Calculations on ordered GaSb₀.₂₅P₀.₇₅ (space group P4̄3m) with GGA-PBEsol yield a crystal density of 4.646 g/cm³, a mean distance to the closest neighbouring atom of 2.411 Å, a lattice parameter along the a axis of 5.608 Å and an average Sb-site bond length (4 nearest neighbors) of 2.551 Å.